First-principles data

Task: estimate the PBE0-D3(BJ)//ωB97X-D3(BJ) result for the gas-phase electron-impact dissociative ionization e + ZrCl(OH)<sub>2</sub> → Zr(OH)<sub>2</sub>⁺ + Cl + 2e (remark: not checked against measurements).
Answer: thermochemical threshold energy at 0 K 11.52 eV

Q: What does ωB97M-V//ωB97X-D3(BJ) give for the gas-phase dissociative electron attachment e⁻ + Hf(EtCp)(NMe2)3 → Hf(NMe2)3⁻ + EtCp (remark: not checked against measurements)?
A: The thermochemical threshold energy at 0 K is 4.34 eV.

Q: What does PBE0-D3(BJ)//ωB97X-D3(BJ) give for ReOF<sub>2</sub>⁻ formation by electron attachment to gas-phase ReO<sub>2</sub>F<sub>2</sub> with loss of a neutral oxygen atom (remark: not checked against measurements; a ground state's spin is unsure)?
A: The thermochemical threshold energy at 0 K is 4.02 eV.

Task: estimate the CCSD(T)//ωB97X-D3(BJ) result for RuF(CO)2⁺ formation from gas-phase RuF2(CO)2 (e⁻ + RuF2(CO)2 → RuF(CO)2⁺ + F + 2e⁻) (remark: not checked against measurements; a ground state's spin is unsure).
Answer: thermochemical threshold energy at 0 K 12.52 eV